compound & space group & system & functional & remark & ω$_{max}$(Γ) [cm⁻¹] \\
\hline
SnSi$_3$Ge$_4$ & P3m1 & - & HSE06 & without LO-TO splitting & 466 \\
PbSe2 & Pa-3 & +1.2% biaxial strain in the (111) plane & SevenNet-0 (machine-learned potential) & without LO-TO splitting & 230 \\